Calculated properties

compound; system; method; remark; impurity segregation energy with respect to the substitutional position in bulk Ru (negative = attractive) [eV]
Zr at the (11-22)[1-100] symmetric tilt grain boundary of hcp Ru; replacing Ru at the most open boundary site, coverage of one solute atom per 0.95 nm²; r2SCAN; this method missed its lab check; -0.58